Calculated properties

| compound | system | functional | remark | quadrupole coupling C_Q of ¹⁷O [MHz] |
|---|---|---|---|---|
| low-density a-InGaZnO4 model with ρ = 5.53 g·cm⁻³ | O atom (bonded to 2 Ga and 1 Zn; 3.72 Å from the defect) at an O vacancy (charge +2; the missing O was bonded to 1 In, 1 Ga and 1 Zn; nearest metals Ga at 2.0 Å, Zn at 2.1 Å, In at 2.3 Å, Ga at 2.6 Å and Ga at 3.3 Å) | HSE06 on r2SCAN geometries | such values missed their lab check; a learned potential made the glass; includes a lasting rearrangement of the glass | 5.50 |